MACE-MPA-0 (machine-learned potential) predicts that W3In (space group #223) has a Voigt–Reuss–Hill shear modulus of 84.52 GPa, an isotropic Young's modulus in the Voigt–Reuss–Hill (VRH) scheme of 228.7 GPa, an elastic constant C11 of 460.4 GPa, an elastic constant C12 of 159.2 GPa, an elastic constant C44 of 56.24 GPa and a VRH Poisson's ratio of 0.353.
DFT (LDA) gives TiMnRhGe (space group #216) a Voigt–Reuss–Hill shear modulus of 110.4 GPa, an isotropic Young's modulus in the Voigt–Reuss–Hill (VRH) scheme of 287.7 GPa, an elastic constant C11 of 400.7 GPa, an elastic constant C12 of 164.8 GPa, an elastic constant C44 of 105.6 GPa and a VRH Poisson's ratio of 0.303.
DFT-PBEsol predicts that MgWO4 (space group #14) has a Voigt–Reuss–Hill shear modulus of 8.10 GPa, an isotropic Young's modulus in the Voigt–Reuss–Hill (VRH) scheme of 20.81 GPa, a VRH Poisson's ratio of 0.284, a polycrystalline longitudinal sound velocity of 3.107 km/s and an isotropic aggregate VS of 1.706 km/s.
rVV10 predicts that GeS2O8 (space group #12) has a Voigt–Reuss–Hill shear modulus of 11.65 GPa, an isotropic Young's modulus in the Voigt–Reuss–Hill (VRH) scheme of 30.03 GPa and a VRH Poisson's ratio of 0.289.
SevenNet-l3i5 (machine-learned potential) predicts that Ti4S5O (space group C2) has a Voigt–Reuss–Hill shear modulus of 49.23 GPa, an isotropic Young's modulus in the Voigt–Reuss–Hill (VRH) scheme of 121.3 GPa, a frequency of the highest optical mode at Γ in the computed cell of 422.5 1/cm, a VRH Poisson's ratio of 0.232, a polycrystalline longitudinal sound velocity of 6.189 km/s and an isotropic aggregate VS of 3.655 km/s.
PET-OMat-S (machine-learned potential) gives Ni4PdPt3 (space group #139) a Voigt–Reuss–Hill shear modulus of 80.35 GPa, an isotropic Young's modulus in the Voigt–Reuss–Hill (VRH) scheme of 213.0 GPa, an elastic constant C11 of 325.8 GPa, an elastic constant C12 of 130.7 GPa, an elastic constant C13 of 168.3 GPa and an elastic constant C33 of 248.3 GPa.
PET-OMAD-S (machine-learned potential) predicts that LiSeSbS (space group #6) has a Voigt–Reuss–Hill shear modulus of 14.56 GPa, an isotropic Young's modulus in the Voigt–Reuss–Hill (VRH) scheme of 38.97 GPa, a VRH Poisson's ratio of 0.338, a polycrystalline longitudinal sound velocity of 3.632 km/s, an isotropic aggregate VS of 1.795 km/s and a θD^el of 214.0 K.
SevenNet-l3i5 (machine-learned potential) gives TaAlCu4 (space group #216) a Voigt–Reuss–Hill shear modulus of 41.54 GPa, an isotropic Young's modulus in the Voigt–Reuss–Hill (VRH) scheme of 113.9 GPa, an elastic constant C11 of 183.1 GPa, an elastic constant C12 of 128.6 GPa, an elastic constant C44 of 55.12 GPa and a VRH Poisson's ratio of 0.371.
PET-MAD-S 1.6 (machine-learned potential) gives AgCuIn2Bi2 (space group F222) a Voigt–Reuss–Hill shear modulus of 8.29 GPa, an isotropic Young's modulus in the Voigt–Reuss–Hill (VRH) scheme of 23.76 GPa, a VRH Poisson's ratio of 0.433, a polycrystalline longitudinal sound velocity of 2.706 km/s, an isotropic aggregate VS of 0.929 km/s and a θD^el of 109.7 K.
DFT-r2SCAN predicts that GeSiO4 (space group #65) has a Voigt–Reuss–Hill shear modulus of 182.3 GPa, an isotropic Young's modulus in the Voigt–Reuss–Hill (VRH) scheme of 449.7 GPa, a VRH Poisson's ratio of 0.234, a polycrystalline longitudinal sound velocity of 9.917 km/s and an isotropic aggregate VS of 5.847 km/s.
PET-OMAD-S (machine-learned potential) predicts that Rh3Cu (space group #123) has a Voigt–Reuss–Hill shear modulus of 127.8 GPa, an isotropic Young's modulus in the Voigt–Reuss–Hill (VRH) scheme of 327.6 GPa, an elastic constant C11 of 455.2 GPa, an elastic constant C12 of 134.2 GPa, an elastic constant C13 of 189.7 GPa and an elastic constant C33 of 326.7 GPa.
r2SCAN+rVV10 predicts that SnTi2Se6 (space group #12) has a Voigt–Reuss–Hill shear modulus of 17.40 GPa, an isotropic Young's modulus in the Voigt–Reuss–Hill (VRH) scheme of 44.50 GPa and a VRH Poisson's ratio of 0.279.